* clean (111) facet of Cu, reaction C6H13S* → C6H13* + S* at a full inhibitor layer of hexanethiol (bound by HexSH → C6H13S* + ½ H2; 6.1 per nm²), 1.48 nm² cell: r²SCAN+rVV10 d_TS(S–C) of the bond cleaved in the reaction 2.63 Å, lower limit of the transition-state imaginary frequency 153 cm⁻¹, zero-point vibrational energy correction to the reaction barrier -0.06 eV